Simulation summary

At the HSE level, K3Sc2UTe6 [C2/m] shows a calculated VBM–CBM gap of 1.3 eV.
At the HSE level, Ir2Te3 [R-3c] shows a calculated VBM–CBM gap of 0.1 eV.
According to r²SCAN, RbK2Al3F12 [R-3m] has a calculated VBM–CBM gap of 7.6 eV.
According to HSE, Ag2MnSiS4 [I-42m] has a calculated VBM–CBM gap of 2.6 eV.
At the HSE level, La3RhPdPtSn3 [P-6] shows a calculated VBM–CBM gap of 0.0 eV.
According to r²SCAN, BaInSi [Imma] has a calculated VBM–CBM gap of 0.0 eV.
At the HSE level, ErCuS2 [Pnma] (remark: 4f levels left out) shows a calculated VBM–CBM gap of 2.7 eV.
According to r²SCAN, CuAl2S4 [P-42m] has a calculated VBM–CBM gap of 0.0 eV.